Computed values

LaPt2Zn3 (space group P6/mmm, hexagonal), (0001) facet, terminated by a half-occupied layer of Zn over LaPt2 by r²SCAN → surface energy per unit area 1.42 J/m2
Pd6Te (space group R-3m), (10-11) surface, ending in half a plane of Te over Pd by r²SCAN → surface energy per unit area 1.29 J/m2
Na3LiP2O7 (space group C2221, orthorhombic), (0 1 0) facet, terminated by Li over a half-occupied layer of Na and 2 O by r²SCAN → surface energy per unit area 0.55 J/m2
Ca3NbO6 (space group P21/c, monoclinic), (1 0 -2) facet, terminated by a half-occupied layer of Ca over O by r²SCAN → surface energy per unit area 0.63 J/m2
BiTiTaO6 (space group P-31c, trigonal), (10-12) facet, terminated by 2 O over 2 O and TiTa by r²SCAN → surface energy per unit area 0.67 J/m2
Ba5In5O12 (space group P-1, triclinic), (0 0 1) facet, terminated by a half-occupied layer of O over BaInO by r²SCAN → surface energy per unit area 0.38 J/m2
SrCrF6 (space group C2/m, monoclinic), (1 0 0) facet, terminated by F over 2 F by r2SCAN+U → surface energy per unit area 0.49 J/m2
Cu2NiO3 (space group Pmmn, orthorhombic), (0 0 1) facet, terminated by Ni over O and 2 Cu by r2SCAN+U → surface energy per unit area 0.85 J/m2
Sc5Sb4Te (space group I4/m, tetragonal), (1 0 0) facet, terminated by ScSb over ScSb and ScTe by r2SCAN+rVV10 → surface energy per unit area 0.91 J/m2
L12 TiPt3, (1 0 0) facet, terminated by a half-occupied layer of Pt over TiPt by r²SCAN → surface energy per unit area 2.31 J/m2
MgCrPd6 (space group P4/mmm, tetragonal), (1 1 2) facet, terminated by MgCrPd6 over MgCrPd6 by r²SCAN → surface energy per unit area 1.48 J/m2
Sr2InAlS5 (space group Cmc21, orthorhombic), (0 1 0) facet, terminated by InS over S by r²SCAN → surface energy per unit area 0.55 J/m2